Simulation summary

Formula  Space group  Method  Remark  Result
In0.0625Ga0.9375As0.625Sb0.375/AlGaAs (Al content 93.75%) interface (substrate: GaAs(001))  -  HSE06 + SOC  -  conduction band step from In0.0625Ga0.9375As0.625Sb0.375 to Al0.9375Ga0.0625As 0.0560 eV; valence band step from Al0.9375Ga0.0625As to In0.0625Ga0.9375As0.625Sb0.375 1.14 eV; calculated bandgap of In0.0625Ga0.9375As0.625Sb0.375 0.772 eV; calculated bandgap of Al0.9375Ga0.0625As 1.97 eV
BaMg2P2(0001)/Se(10-10) stack  -  r²SCAN+rVV10 with HSE06 band edges  -  valence band step from Se to BaMg2P2 0.163 eV; conduction band step from Se to BaMg2P2 0.345 eV
In2Se3-tet on PtSe2  -  r²SCAN+rVV10  -  binding energy E_b 13.1 meV/Å^2; interface spacing 3.45 angstrom; interface dipole energy -0.0560 eV
film of Ru(10-11) on Cu(110), coincidence cell 4  -  r²SCAN+rVV10  -  ideal work of separation 3.81 J/m²; smallest cross-interface atomic separation 2.34 angstrom; contact potential difference V_CPD 0.457 eV
tetragonal HfPd3In2  P4/mmm, no. 123  DFT-r2SCAN  -  V/N 18 Å3/atom
SrF2(111)/rhombohedral InSe(0001) stack  -  r²SCAN+rVV10 with HSE06 band edges  -  valence band step from InSe to SrF2 -3.88 eV; conduction band step from InSe to SrF2 4.06 eV
film of TiAl(110) on ZnSb2O6(100)  -  r²SCAN+rVV10  this method failed a lab check: work of separation  ideal work of separation 3.90 J/m²
bilayer with PtSeTe on top of WTeSe  -  r²SCAN+rVV10  -  binding energy E_b 15.9 meV/Å^2; interface spacing 3.71 angstrom; interface dipole energy -0.0533 eV
InGaAs (In content 87.5%)/In0.25Al0.75As0.6875Sb0.3125 interface (substrate: In0.625Al0.375As(001))  -  HSE06 + SOC  -  conduction band step from In0.875Ga0.125As to In0.25Al0.75As0.6875Sb0.3125 1.08 eV; valence band step from In0.25Al0.75As0.6875Sb0.3125 to In0.875Ga0.125As 0.110 eV; calculated bandgap of In0.875Ga0.125As 0.362 eV; calculated bandgap of In0.25Al0.75As0.6875Sb0.3125 1.55 eV
film of TiB(101) on Li3Sb(111)  -  r²SCAN+rVV10  -  smallest cross-interface atomic separation 2.18 angstrom; interface dipole potential 0.748 eV
film of ZnO(0001)A on Li2O(111)  -  r²SCAN+rVV10  -  ideal work of separation 1.94 J/m²; smallest cross-interface atomic separation 1.87 angstrom; interface dipole potential 1.92 eV
film of WS2(0001) on BaSe(100)  -  r²SCAN+rVV10  -  ideal work of separation 0.352 J/m²; smallest cross-interface atomic separation 3.41 angstrom; interface dipole potential 0.366 eV
SrHCl(001)/PbS(100) stack  -  r²SCAN+rVV10 with HSE06 band edges  -  valence band step from PbS to SrHCl -2.05 eV; conduction band step from PbS to SrHCl 2.55 eV
Pb3O4(110)/SrGd2O4(100) stack  -  r²SCAN+rVV10 with HSE06 band edges  4f levels left out  valence band step from SrGd2O4 to Pb3O4 0.0449 eV; conduction band step from SrGd2O4 to Pb3O4 -3.30 eV
orthorhombic CaCdHf2O6  Pmc2_1, no. 26  DFT-r2SCAN  -  ρ_calc 8.01 g/cm^3; decomposition energy (negative if stable) 5 meV atom⁻¹; cohesive energy (E_coh) 6.51 eV atom⁻¹
film of CuAl2(110) on AlN(11-20), coincidence cell 2  -  r²SCAN+rVV10  -  smallest cross-interface atomic separation 1.86 angstrom; interface dipole potential 1.14 eV